Calculated properties

Formula & Symmetry & Case & Functional & Remark & Result \\
\hline
wurtzite AlN & P63mc & Ti on Al's site, charge 0, spin 1/2, about Cs symmetry, nucleus: Al with 4 N at 1.88 to 1.90 Å, 3.16 Å from the atom with the most spin, mean of 2 alike & HSE06 hybrid DFT & - & ²⁷Al C$_{Q}$ 2.18 MHz; quadrupolar asymmetry parameter η$_{Q}$ 0.76; net unpaired spin inside the atomic Voronoi polyhedron 0.006 electrons; PAW-sphere s spin population of the atom 0.001 electrons; spin-up minus spin-down p occupation in the atom's PAW sphere 0.002 electrons; N$_{d}$↑ − N$_{d}$↓ in the atom's PAW sphere 0.001 electrons \\
F-terminated Ge(111) (one F per surface Ge atom) & - & etch step (*Ge)2GeF2 + H2O(g) → (*Ge)GeF2(OH) + *GeH (H2O breaking the Ge-Ge back bond; once the site has reacted with 1 F2), simulation box with 1.25 nm² in-plane area & transition-state theory on r2SCAN+rVV10 & this method missed its lab check on barriers; an adsorbed atom starts beneath the surface & log10(r/s⁻¹) for barrier crossing per vacant site from the gas at 1 Torr and 25 °C -6.1; log10(r/s⁻¹) for barrier crossing per vacant site from the gas at 1 Torr and 250 °C -2.5; log10(r/s⁻¹) for barrier crossing per vacant site from the gas at 1 Torr and 600 °C -0.5; log10 of the rate constant in s⁻¹ for passage from the adsorbed state through the TS at 25 °C -5.4; log10 of the rate constant in s⁻¹ for passage from the adsorbed state through the TS at 250 °C 2.3; log10 of the rate constant in s⁻¹ for passage from the adsorbed state through the TS at 600 °C 6.5 \\
the second intermediate in the aqueous cleavage of the Si-O bond of Si-OH at a bridgehead of the cage Si(OSiH2O)3SiH (a cluster model of SiO2) by H3PO4 & - & 3 further explicit waters, etchant at 1 mol/L, associative path; at this point: adduct & B3LYP-D4/C-PCM & - & length of the Si–O bond to the leaving group 1.969 Å \\
a-InGaZnO$_{4}$ (low density, 4.75 g/cc) & - & In atom (with a share of the trapped electrons; neighbours O at 2.13, 2.14, 2.14, 2.19 and 2.38 Å; nearest metal Zn at 2.88 Å; 2.39 Å from the defect) at an O vacancy holding one H (charge -1; as H on metal; the missing O was bonded to 2 In, 1 Ga and 1 Zn; nearest metals In at 1.7 Å, Ga at 2.0 Å, In at 2.4 Å, Zn at 2.7 Å and Zn at 3.4 Å) & HSE06 on r2SCAN geometries & such values missed their lab check, which had only other elements; a learned potential made the glass; it may ionize in a larger cell; metals trap two of the electrons, and in HSE06 such forms are almost never as stable as charge +1 & C_Q (e²qQ/h) of ¹¹⁵In 179 MHz; η$_{Q}$ 0.07 \\
rock-salt MgO & - & pair made of an Al dopant on a Mg site and a Ti dopant on a Mg site, charge 0, spin 3/2, about C2v symmetry, nucleus: Ti with 6 O at 2.23 to 2.24 Å, part of the defect and with the most spin & HSE06 hybrid DFT & - & net unpaired spin inside the atomic Voronoi polyhedron 2.216 electrons; PAW-sphere s spin population of the atom 0.017 electrons; spin-up minus spin-down p occupation in the atom's PAW sphere 0.013 electrons; N$_{d}$↑ − N$_{d}$↓ in the atom's PAW sphere 2.020 electrons \\
the aqueous equilibrium [Ag(C2H4NO2)(H2O)3] ⇌ [Ag(C2H4NO2)(OH)]⁻ + 2 H2O + H⁺ & - & ligand, in any protonation state: glycinate & r2SCAN-D4/SMD//B3LYP-D4 with no outer waters and a literature proton hydration energy & the same calculation in ωB97M-V/SMD missed its lab check; the method's mean absolute error on like measurements is 4.0 log units & pK_a at 25 °C 9.6 \\
Ir & Fm$\bar{3}$m & decohesion at a (111) layer of vanadium atoms substituting for iridium, 3.91 V atoms/nm² (1 per 4 primitive surface cells), charge-neutral supercell, cleaved between atomic layers 2.22 Å apart & r2SCAN+rVV10 on r2SCAN geometries & the same calculation in r2SCAN missed its lab check & relaxed ΔW$_{sep}$ per V atom (bulk-to-surface E$_{seg}$, negative if embrittling) 0.49 eV; change in relaxed work of separation ΔW$_{sep}$/W$_{sep}$,0 relative to the pure crystal 5.2 % \\
bare TiN(100) surface & - & surface N atom (bonded to 5 Ti, and to Ti of the adsorbate; level with the adsorbate-free surface's top heavy atom) beside the adsorbed product of the step Ti(OiPr)4 → Ti(OiPr)3* + OiPr*, areal coverage of 0.86 per square nanometer & r2SCAN on r2SCAN+rVV10 geometries & not fully relaxed in its magnetic state; the product may have lower forms & Q$_{Bader}$ of N (ground state) -1.80 e \\
amorphous In-Zn oxide (In:Zn = 1:1) & - & O atom (bonded to 3 In and 1 Zn at 1.98 to 2.45 Å), defect-free, quenched sample 5 & HSE06 on r2SCAN geometries & such values missed their lab check; a learned potential made the glass; the sign means little, as η is near 1 & ¹⁷O C_Q -2.35 MHz \\
m-HfO$_{2}$ & - & interstitial Fe atom, net magnetization 3 μB (q = +3), 4 μB (q = +2) & HISS & a lower electronic state was found; such barriers missed their lab check, and real ones can be far lower & classical thermal barrier for electron capture from the 1D configuration-coordinate model, starting charge state +3 1.40 eV; Marcus-theory energy barrier to electron capture, initial charge +3 1.48 eV \\
reaction Ru(CH2CHCHCH2)(PhEt)* + O* → Ru(CH2CHCHCH2)* + cyclo[C(CH2CH3)(O)CHCHCHCHCH]* on Ru(0001) & - & PhEt: ethylbenzene & r2SCAN+rVV10//rev-vdW-DF2 & the same calculation in rev-vdW-DF2 missed its lab check; a bond is so stretched that an adsorbate may be little more than its pieces; the saddle is only one stage's, and another may be higher; a lower path, on which other bonds change too, may exist; the barrier may be far too high, as the path may not begin at the reactant's lowest pose; the path may not begin at the reactant's pose; DFT didn't follow the whole path & transition-state energy relative to the separately adsorbed reactants 2.18 eV \\
SiH$_{3}$SiH$_{2}$SiH$_{2}$/Mo$_{3}$Si(110) (Si termination, PF$_{3}$ precoverage 3.7 nm⁻²) & - & slab area 1.35 × 10⁻¹⁴ cm² per cell & r2SCAN+rVV10//rev-vdW-DF2 & the same calculation in rev-vdW-DF2 missed its lab check on clean surfaces & E$_{f}$ (vs. SiH$_{4}$(g), H$_{2}$(g)) -1.43 eV \\
decomposition of surface-bound H$_{2}$O to surface-bound OH and H on Rh(211) with 7.5 coadsorbed O atoms per nm² & - & slab area 1.07 × 10⁻¹⁴ cm² per cell & RPBE//rev-vdW-DF2 & not checked against measurements & reaction energy E$_{rxn}$, non-interacting separate adsorbates 0.31 eV \\
amorphous In-Ga-Zn oxide (In:Ga:Zn = 2:1:2) & - & defect-free & HSE06 ΔSCF on r2SCAN geometries & such values missed their lab check; a learned potential made the glass & Δ(mean ΔBE O 1s − In 3d) vs crystalline In$_{2}$O$_{3}$, highest among 7 quenched samples 0.12 eV; spread (1 SD) of the change in the mean O 1s − In 3d core-level binding energy separation among 7 quenched structures 0.06 eV; ΔΔE_B(O 1s − Zn 2p), atom-averaged, relative to crystalline ZnO, mean over 7 quenched samples -0.36 eV; change in mean BE difference (O 1s minus Zn 2p) relative to crystalline ZnO, lower extreme of 7 quenched samples -0.46 eV; Δ(mean ΔBE O 1s − Zn 2p) vs crystalline ZnO, highest among 7 quenched samples -0.28 eV; spread (1 SD) of the change in the mean O 1s − Zn 2p core-level binding energy separation among 7 quenched structures 0.06 eV \\
hydroxylated α-Al2O3(0001), with 15.3 bridging OH per nm² & - & surface O atom (bonded to 2 Al, and to Al of the adsorbate; accepting an H bond from O; level with the adsorbate-free surface's top heavy atom) beside the adsorbed product of the step O-AlMe(OiPr)* + O3 → O-AlMe(OCMe2-OOOH)* (earlier: AlMe2(OiPr) monomer binds at O-H and loses Me as CH4), coverage 0.73 per nm² & r2SCAN+rVV10 & the product may have lower forms & minimum O–Al bond length 1.80 Å; max. O-Al bond distance 1.92 Å; O–Al bond length to the adsorbate 1.77 Å; acceptor···H separation in the H bond accepted from O–H 2.21 Å \\
gaseous TiCl3(OAc) & - & name: (acetato)trichlorotitanium & CCSD(T)//ωB97X-D3(BJ) & not checked against measurements; a large triples correction & VEA 2.06 eV; adiabatic electron affinity 2.55 eV; VDE (anion) 3.02 eV \\
gaseous ZrH(vinyl)3 & - & name: hydridotrivinylzirconium & r2SCAN-D4//ωB97X-D3(BJ) & not checked against measurements & vertical IP 8.49 eV; adiabatic IP (cation undergoes rearrangement) 5.66 eV; adiabatic EA with rearrangement of the anion 0.60 eV; vertical detachment energy of the rearranged anion 0.95 eV \\
GaS 4-layer slab, AbbA/BccB/CbbC/AccA stacking & - & stacking order: bottom → top, anions: uppercase & HSE06 on r2SCAN+rVV10 geometries & not checked against measurements & computed bandgap 2.54 eV \\
Sc-terminated ScSi(010) surface with one Sc atom at 2.6 Å depth replaced by Ga & - & axes labelled so that c < a < b & RPBE on rescaled rev-vdW-DF2 geometries & the same calculation in rev-vdW-DF2 missed its lab check on pure metals; run without spin, though it may be magnetic & substitution energy of Ga for Sc (Ga referenced to gas-phase GaH$_{3}$ minus 3/2 H$_{2}$, Sc to solid Sc) 1.48 eV \\
F-terminated Si(110) (one F per surface Si atom) & - & etch step (*Si)(*SiF)2SiF + NH3(g) → (*Si)(*SiF)2Si(NH2) + HF(g) (NH3 replacing F), simulation box with 1.25 nm² in-plane area & r2SCAN+rVV10 & - & ΔZPE‡ (relative to the adsorbed state) -0.01 eV; ΔZPE (separated reactants → TS) 0.12 eV; ZPE correction to E$_{ads}$ (before reaction) 0.13 eV; zero-point vibrational energy (ZPVE) correction to the reaction energy, with reactants and products at infinite separation -0.04 eV \\
gas-phase formation of Si(CH$_{3}$)$_{3}$(SCH$_{3}$) and H$_{2}$ from SiH(CH$_{3}$)$_{3}$ and CH$_{3}$SH by protonolysis & - & - & transition-state theory with Eckart tunneling on CCSD(T)//ωB97X-D3(BJ) & the same calculation in ωB97M-V missed its lab check on rates & log₁₀ of the rate coefficient in cm³ molecule⁻¹ s⁻¹ at 100 °C in the high-pressure limit -41.0; log₁₀ of the rate coefficient in cm³ molecule⁻¹ s⁻¹ at 200 °C in the high-pressure limit -35.4; log₁₀ of the rate coefficient in cm³ molecule⁻¹ s⁻¹ at 300 °C in the high-pressure limit -31.6; log₁₀ of the rate coefficient in cm³ molecule⁻¹ s⁻¹ at 400 °C in the high-pressure limit -29.0 \\
the reaction MoO2* → MoO* + O* on Mo(110) precovered with 7.1 C per nm² & - & 1.12 nm² cell & harmonic transition-state theory on r2SCAN+rVV10//rev-vdW-DF2 & the same calculation in rev-vdW-DF2 missed its lab check on clean surfaces' barriers; the surface itself rearranges; the layer rearranges into a higher form than its reference, and a lower one may exist; the layer rearranges into a lower form than its reference; the layer has a lower arrangement that the search missed; the search may have missed a lower arrangement of the layer; may include a further rebuilding of the surface & 300 °C reverse rate constant per site at unit coverages, log10(k/s⁻¹) -6.2 \\
(0001)-oriented GaN whose top Ga sites are 75% OH-covered and otherwise H$_{2}$O-covered & - & etch step *Ga + *OH + HF(g) + NH3(g) → *Ga-F + H2O(g) + NH3(g) (HF turning OH into H2O, with NH3 as the proton's relay), periodic surface cell, 1.05 nm² in area & r2SCAN+rVV10 & the polar slab has an unscreened field; the surface is metastable, as it has a lower form & ΔZPE of co-adsorption of both reactants, pre-reaction 0.19 eV; ZPE(separated products) − ZPE(separated reactants) 0.01 eV \\
amorphous Ga-Zn oxide (Ga:Zn = 2:1) & - & O atom (bonded to 3 Ga at 1.84 to 1.94 Å), defect-free, quenched sample 8 & r2SCAN meta-GGA & such values missed their lab check; a learned potential made the glass & ¹⁷O C_Q 5.22 MHz; η$_{Q}$ 0.51 \\
2H-WS2 (P63/mmc) with Cl on 1% of the S sites (3.7×10²⁰ cm⁻³) & - & bulk layered crystal, periodic array of neutral dopants, at the undoped r2SCAN+rVV10 lattice, site symmetry m, no spin-orbit coupling & LAK on r2SCAN+rVV10 geometries & not checked against measurements; another form is close in energy, and other methods may prefer it & relative conduction band velocity at E$_{F}$ assuming one electron per dopant (doped over undoped, with the dopant-array band-folding correction) 0.96; spectral weight of the unfolded conduction band at the level corresponding to one electron per dopant 85 %; Cl-derived fraction of the conduction band (CB) at the nominal Fermi level for one electron per impurity 1.4 %; conduction-band character from the original atom on the dopant site before substitution, at the one-electron-per-dopant Fermi level 0.3 % \\
zinc-blende CdTe & F-43m & P on Te's site next to a vacancy of Te, charge +1, Cs symmetry, local vibrational mode: the highest of 4 found about its light atoms, mainly a stretch of Cd-P & r2SCAN meta-GGA & - & harmonic frequency 335 cm⁻¹; harmonic wavenumber for a supercell of 64 lattice sites with single-k-point sampling 335 cm⁻¹ \\
vacuum-separated HfO$_{2}$ ($\bar{1}$11) slab containing 6 cation layers and constructed from the monoclinic structure (space group P21/c) & - & adsorbate 2 H$_{2}$O on each face, 2 Y on Hf site(s) and 1 O vacancy per 44 Å² surface cell, dopants in the outermost cation layer & LDA on r2SCAN+rVV10 geometries & the same calculation in r2SCAN+rVV10 missed its lab check; includes a lasting rearrangement of the host & segregation energy of Y dopants from mid-film sites (negative if energetically favourable) -0.868 eV per Y \\
amorphous In-Ga oxide (In:Ga = 1:1) & - & O atom (bonded to 2 In and 1 Ga; 2.66 Å from the defect) at an O vacancy (charge 0; the missing O was bonded to 1 In and 2 Ga; nearest metals Ga at 1.5 Å, Ga at 1.7 Å, In at 2.3 Å, In at 3.5 Å and In at 3.6 Å) & r2SCAN meta-GGA & not checked against measurements; a learned potential made the glass; with the core hole its sign may differ & O 1s binding energy shift in the initial-state approximation, relative to the O mean in the pristine film -0.37 eV; initial-state O 1s core-level binding energy shift relative to the same atom in the defect-free structure -0.11 eV \\
polar orthorhombic (Pca21) Hf0.5Zr0.5O2 with Sr on 3.12% of the cation sites and compensating vacancies on 1.56% of the O sites & - & clamped to the polar phase's (111) plane at 0% biaxial strain, in its own lowest orientation, one quasi-random Zr16Hf15SrO63 cell & r2SCAN+rVV10 & - & Sr effective coordination number 6.3; mean bond length at Sr sites 2.441 Å; Hf effective coordination number 6.7; mean bond length at Hf sites 2.129 Å; Zr effective coordination number 6.6; mean bond length at Zr sites 2.143 Å \\
CH$_{4}$/SrO-terminated tetragonal SrTiO$_{3}$(001) (clean) & - & molecular adsorption, coverage 0.83 nm⁻² & r2SCAN+rVV10 & the real surface's reconstruction is left out & substrate deformation energy E$_{def}$,sub 0.00 eV; energy cost of distorting the adsorbate from its free geometry to its adsorbed geometry 0.00 eV; interaction energy (E$_{int}$) of the distorted fragments, adsorbate and surface -0.24 eV; non-local dispersion part of the adsorption energy -0.11 eV; ZPE change on adsorption 0.04 eV; highest harmonic ν̃ of the adsorbate 3135 cm⁻¹ \\
Bi on Mo's site in free-standing monolayer 2H-MoSe2 & - & - & dielectric-dependent range-separated hybrid r2SCAN & the defect holds the carrier little better than the perfect sheet does; a charge is only barely stable; such values missed their lab check & (-/2-) CTL above the VBM 2.31 eV; (-/2-) CTL below the CBM 0.13 eV; charge-state transition energy E(-1/-2) on the absolute vacuum scale -3.68 eV \\
reaction of SiF$_{3}$(N(CH$_{3}$)(SiH$_{3}$)) with HF in water to form SiH$_{3}$(NHCH$_{3}$) and SiF$_{4}$ & - & 1 M undissociated species in pure water, implicit solvent only & PBE0-D3(BJ)/SMD//B3LYP-D4 & checked against only a few measurements; the continuum hydrates HF too weakly & change in Gibbs energy on reaction at 25 °C -44.9 kJ/mol \\